Simulation summary

PBEsol on HSE06 geometries run on beta-silicon nitride, C(Si)–B(Si), charge 0, spin 1/2, about C1 symmetry, nucleus: N with 3 Si at 1.73 Å, 2.8 Å from the atom with the most spin finished: isotropic ¹⁴N hfcc = 0.68 MHz, ¹⁴N dipolar HFCC A_dip (A∥ = A_iso + 2A_dip) = 1.24 MHz, e²Qq/h (¹⁴N) = -2.15 MHz, atomic spin population (Voronoi partitioning) = 0.020 electrons